According to DFT (PBEsol), Bi_Hf in tetragonal Co2HfSi2 (I4/mmm) (1 in 5) has a DOS near EF (about ±0.4 eV) of 0.578 states/eV per atom.
According to DFT (PBEsol), orthorhombic Nb2TiVO8 (Imm2) has a lowest Γ-point phonon frequency excluding acoustic modes (imaginary reported as negative) of 91.46 cm^-1.
At the HSE06 hybrid DFT level, monoclinic CaH4O2BrCl (Cm) shows a median optical transition energy of 10.79 eV.
According to AM05, the (11-20) hexagonal ScInS2 surface (P63/mmc) (5.5 Å film) has an ionization potential (IP) of 4.1 eV.
At the DFT (PBEsol) level, monoclinic Cr2ZrS4 (C2/m) shows a lowest Γ-point phonon frequency excluding acoustic modes (imaginary reported as negative) of 138.9 cm^-1.
At the HSE06 hybrid DFT level, rhombohedral Ti3VCN3 (R3m) shows a DOS near EF (about ±0.2 eV) of 0.316 states/eV per atom.
At the optB86b-vdW level, the (001) monoclinic Mg4CuGa surface (C2/c) (9.5 Å film) (remark: doubtful: it includes the strain energy of another functional's geometry) shows a surface energy of 1.0 J m-2.
At the HSE06 hybrid DFT level, a slab model of the (100) surface of SrAu5Zn (about 11 Å thick, with Ag for the outermost Au) shows a calculated band gap Eg of 0.0 eV.